Q: What does r2SCAN give for Cd3TeO6 (space group R-3)?
A: The volume is 13.5 Å^3/atom.

Task: estimate the r2SCAN result for MgBeO₂ (space group #122).
Answer: volume 9.0 Å^3/atom

Q: What does r2SCAN give for CoOs₂Au₂Al₄ (space group #63)?
A: The volume is 13.9 Å^3/atom.

Task: estimate the r2SCAN+rVV10 result for MgBeI₄ (space group #23).
Answer: volume 37.9 Å^3/atom

Q: What does r2SCAN+U give for Cr₁₉O₄₈ (space group #2)?
A: The volume is 15.6 Å^3/atom.

Q: What does r2SCAN+rVV10 give for GdAs₃₁Te₁₆Se₃₂ (space group #8)?
A: The volume is 26.3 Å^3/atom.

Q: What does r2SCAN give for Ti₄Ni₅Sb₅ (space group #82)?
A: The volume is 18.0 Å^3/atom.

Task: estimate the r2SCAN+rVV10 result for K₆MgI₈ (space group #225).
Answer: volume 44.3 Å^3/atom

Task: estimate the r2SCAN+U result for Ba₂SrFe₂O₆ (space group #139).
Answer: volume 14.9 Å^3/atom

Task: estimate the PBEsol result for Ti₃₉S₄₀ (space group #8).
Answer: volume 14.4 Å^3/atom

Task: estimate the r2SCAN result for Mg₄W₃TeO₁₆ (space group #3).
Answer: volume 10.9 Å^3/atom

Q: What does r2SCAN give for Mo₃GaB₃ (space group #63)?
A: The volume is 10.8 Å^3/atom.